First-principles data

## bare Ta(110) surface, surface Ta atom (bonded to H and 10 Ta, and to C of the adsorbate; 0.1 Å above the adsorbate-free surface's top heavy atom; one of 5 alike) beside reacted AlMe3 (split into C2H5Al (on Ta), H (on Ta) and CH3 (on Ta)), θ = 0.81 nm⁻²
r2SCAN+rVV10 results
remark: other products may be lower
tantalum–hydrogen bond length: 2.29 Å
lower end of the Ta–Ta bond-length range: 2.79 Å
longest Ta–Ta bond: 3.34 Å
Ta–C bond length to the adsorbate: 2.45 Å